## Ba2N (space group R-3m, rhombohedral)
vdW-DF-cx results
total magnetic moment per atom: 0.00 μB per atom

## TmMg3Au2 (space group P-62m, hexagonal)
r2SCAN meta-GGA results
remark: 4f moments left out
total magnetic moment per atom: 0.00 μB per atom

## Y4N2S3 (space group C2/m, monoclinic)
r2SCAN meta-GGA results
total magnetic moment per atom: 0.00 μB per atom

## TiMoNi6 (space group Pmm2)
r2SCAN meta-GGA results
total magnetic moment per atom: 0.00 μB per atom

## Pd5Se (space group C2/m, monoclinic)
r2SCAN meta-GGA results
total magnetic moment per atom: 0.00 μB per atom

## Ti5Ga2C3 (space group R-3m)
r2SCAN meta-GGA results
total magnetic moment per atom: 0.00 μB per atom

## Nb6PdGa (space group Pm-3, cubic)
r2SCAN meta-GGA results
remark: the magnetic order is undecided
total magnetic moment per atom: 0.22 μB per atom

## NaLa2OsO6 (space group P21/c, monoclinic)
r2SCAN meta-GGA results
total magnetic moment per atom: 0.00 μB per atom

## Sr2N (space group R-3m)
rev-vdW-DF2 results
total magnetic moment per atom: 0.00 μB per atom

## Ba4Sb2O (space group I4mm, tetragonal)
r2SCAN+rVV10 results
total magnetic moment per atom: 0.00 μB per atom

## MgNb2O6 (space group Pnma, orthorhombic)
HSE06 hybrid DFT results
total magnetic moment per atom: 0.00 μB per atom

## Ag2HgSnTe4 (space group I-4, tetragonal)
r2SCAN+rVV10 results
total magnetic moment per atom: 0.00 μB per atom